Calculated properties

| Compound | Space group | Case | Theory | Remark | Result |
|---|---|---|---|---|---|
| bare Mo(110) | - | band of the S-C stretch of CH2 bonded to C and S (one mode per cell) at the reacting site after the step EtSH → SEt* + H* (EtSH dissociates at a bond to H), 1.1 nm² cell | rev-vdW-DF2 | the product may have lower forms | bond length averaged over the stretching bonds 1.862 Å |
| monoclinic ZrO2 | P21/c | Al on Zr's site next to Hf on Zr's site, charge 0, spin 1/2, about C1 symmetry, nucleus: Hf with 7 O at 2.04 to 2.27 Å, part of the defect, 5.68 Å from the atom with the most spin | DD-PBE0 on HSE06 geometries | a lower, rearranged state exists; the isotropic part lacks core polarization | Hf-177 isotropic HFCC -0.05 MHz; ¹⁷⁷Hf dipolar HFC A_dip (A∥ = A_iso + 2A_dip) 0.01 MHz |
| 2H-MoSe2 (P63/mmc) with Sb on 2.08% of the Se sites (6.7×10²⁰ cm⁻³) | - | bulk layered crystal, periodic array of neutral dopants, at the undoped r2SCAN+rVV10 lattice | r2SCAN on r2SCAN+rVV10 geometries | not checked against measurements | Δ(EV − EF) due to SOC for the undoped host with rigid bands at the same hole concentration p 0.000 eV |
| HfZrO4 | Pc | N on O's site, on the O site with 2 Hf + 2 Zr neighbours at a mean 2.19 Å, net spin 0 μB at charge +7 and 1 μB at charge +6, in a metastable form at charge +6 | DD-r2SCAN | it has rearranged away from the named sites; one charge is never the lowest (negative U); an unsure charge correction; a lower structure may be missing; such values missed their lab check | energy released on relaxing charge state +7 from the equilibrium geometry of charge state +6 to its own 1.23 eV; Huang–Rhys factor S for relaxation in charge state +7 from the geometry of charge state +6 31; 1D effective phonon energy ħΩ, charge +7, +7/+6 CCD 35 meV; energy released on relaxing charge state +6 from the equilibrium geometry of charge state +7 to its own 1.06 eV; Huang–Rhys factor S for relaxation in charge state +6 from the geometry of charge state +7 26; 1D effective phonon energy ħΩ, charge +6, +7/+6 CCD 34 meV |